Simulation summary

At the HISS level, oxygen vacancy (V_O) close to the interface between amorphous La$_{2}$O$_{3}$ and amorphous SiO$_{2}$ (1.2 Å into the amorphous SiO2 from interface 1, total charge 0, reaction: Si-Si + H2O → Si-OH + H-Si) (remark: one path at one site in one model; the reactants have a lower arrangement; not checked against measurements) shows an energy of the initial state relative to the neutral site alone and H2O in the gas of -0.13 eV. According to r2SCAN+rVV10, a regular Hf-O bond near the interface of HfO2 on Si(001) (1.7 Å into the amorphous HfO2 from interface 1, the upper (001) face of Si against HfO2, total charge 0, reaction: among the atoms of Hf-O + H2O, a step that breaks Si-O, Hf-O and O-H and forms Si-O, Si-O and O-H) (remark: one path at one site in one model; not checked against measurements) has an energy of the initial state relative to the neutral site alone and H2O in the gas of -0.04 eV and an energy of the final state relative to the neutral site alone and H2O in the gas of 1.38 eV.